Simulation summary

## Mg7In2 (space group P-31m, #162)
SevenNet-0 (machine-learned potential) results
mean atomic volume: 23.4 Å³ per atom

## Cd2HgSe3 (space group P21, #4), neutral selenium vacancy (site 2 of 3), 24-atom simulation cell, with respect to the elemental phases
r²SCAN results
energy of formation: 1.85 eV

## Sc2Mn2PbSi (space group Imma)
optB88-vdW results
net magnetization: 0.89 Bohr magnetons per atom

## ordered Hf0.2Zr0.8C (space group I4/mmm, #139), neutral carbon self-interstitial, 50-atom host supercell
SOGGA results
density of states within about 0.4 eV of the Fermi energy: 0.174 states/eV per atom

## IrPb (space group Cmcm, #63)
SCAN results
density of states within about 0.4 eV of the Fermi energy: 0.562 states/eV per atom

## W (space group Pm-3n), (311) surface, 5.1 Å film
CHGNet 0.3.0 (machine-learned potential) results
surface formation energy: 2.64 J/m2
experiment: W (Im-3m): mean surface energy 2.8 J/m² (solid-vapor surface)

## tetragonal SrNbO3(100) surface, film thickness 11.3 Å
HSE06 results
theoretical E_gap: 0.00 eV

## Ge3Sb2Se2Te4 (space group Cm, #8), neutral selenium-on-germanium antisite defect (site 2 of 3), 33-atom simulation cell, with respect to the elemental phases
rVV10 results
energy of formation: 1.07 eV

## Au4Ag7Sb (space group C2/m, #12), neutral nitrogen interstitial, 36-atom host supercell
MGGAC results
density of states within about 0.4 eV of the Fermi energy: 0.250 states/eV per atom

## VGa3(100) surface (space group I4/mmm, #139), film thickness 5.5 Å
LDA results
remark: doubtful: the cell may not be fully relaxed
density of states within about 0.2 eV of the Fermi energy: 0.817 states/eV per atom
spin polarization ratio near the Fermi energy: -8.20 %
largest atomic spin magnetic moment: 1.112 μ_B

## SrCl4 (space group P-1, #2)
r²SCAN results
directional harmonic mean hole mass ⟨1/mh*⟩⁻¹: 1.837 m0

## Zr2Se3Te (space group Cc), sheet, 2 layers
LDA results
electron affinity (EA): 5.34 eV

## Hf5Te4 (space group I4/m, #87), strontium substituting for hafnium (13-fold site), on 1 of 15 sublattice sites
GGA-PBEsol results
density of states within about 0.4 eV of the Fermi energy: 0.613 states/eV per atom

## HfTeH2 (space group R3m), neutral H vacancy (site 2 of 2), 64-atom cell, from the pure elements
HSE06 results
remark: doubtful: it includes the strain energy of another functional's geometry
energy of formation: 0.38 eV

## antiperovskite Sr3SnO (space group Pm-3m, #221)
GGA-PBEsol results
mean atomic volume: 26.5 Å³ per atom

## GeSi5(010) surface (space group P21/m, #11), slab thickness 5.8 Å, H-passivated
GGA-PBEsol results
ionization potential (IP): 4.77 eV

## Sn3GeSi10 (space group Cm, #8), phosphorus substituting for silicon (site 9 of 10), on 1 of 50 sublattice sites
r²SCAN results
lattice parameter a: 13.32 Å
unit-cell parameter b: 4.015 Å
c: 12.05 Å
average distance from the impurity site to the 4 nearest atoms: 2.378 Å
change in cell volume per atom: -0.268 %

## AlSeO4F (space group P-1), neutral F interstitial, 28-atom cell
LDA results
cell spin magnetic moment: 1 μ_B
largest atomic spin magnetic moment: 0.507 μ_B

## HfAu5Zn4(110) surface (space group P4/mmm, #123), film thickness 4.4 Å
HSE06 results
density of states within about 0.2 eV of the Fermi energy: 0.418 states/eV per atom

## ordered Cd0.5Hg0.5Sn0.5Si0.5P2 (space group Ama2, #40)
GGA-PBEsol results
ΔE_mix vs. Ama2 Hg2SnSiP4 and Ama2 Cd2SnSiP4: 0.961 meV atom⁻¹

## RuCo4Si5 (space group P4/mmm, #123)
GGA-PBEsol results
lowest zone-center optical phonon frequency (negative if imaginary): 78.90 cm^-1

## Zn2Cr3O8 (space group C2/m)
rMS-RPBEl results
remark: doubtful: it includes the strain energy of another functional's geometry
formation energy from the elements: -1.56 eV atom⁻¹

## GaTeSiAs (space group P3m1, #156), sheet, 4-layer slab
r2SCAN+D3(BJ) results
remark: doubtful
theoretical lowest direct bandgap: 0.322 eV

## Li2MgGeS4 (space group I-4, #82), gallium substituting for germanium, on 1 of 5 sublattice sites
r²SCAN results
lattice parameter a: 5.632 Å
c: 10.56 Å
average distance from the impurity site to the 4 nearest atoms: 2.278 Å
change in cell volume per atom: 0.085 %